DFT results

When a magnesium substitutional on silicon paired with a carbon substitutional on oxygen (Mg_{Si}–C_{O}) in α-quartz SiO₂ (space group P3₂21) (lowest-energy configuration for each charge state) is calculated with DD-r²SCAN (remark: depends on the cell's size; the supercell may bias an open shell's anisotropy; not checked against measurements), the gradient of formation energy against tensile biaxial strain, (001) plane, charge +1, p-type limit (EF at VBM) is 107 meV/%, the strain derivative of the defect formation energy for uniaxial stress along [100] (tensile strain positive), charge state +1, EF at the VBM, minimum over defect orientations is -14 meV/% and the max ∂E_form/∂ε for [100] uniaxial stress, tension positive, maximum taken over orientations, charge state q = +1, εF = VBM is 147 meV/%.
When an oxygen vacancy defect paired with a lanthanum substitutional on hafnium (Vac_{O}–La_{Hf}) in baddeleyite-type HfO₂ (lowest-energy configuration for each charge state) is calculated with DD-r²SCAN (remark: the supercell may bias an open shell's anisotropy; not checked against measurements), the slope of the defect formation energy versus biaxial strain in the (001) plane (tensile positive) for charge state 0 is -158 meV/% and the ∂E_form/∂ε for [100] uniaxial loading with free lateral relaxation, tensile strain positive, charge 0 is -43 meV/%.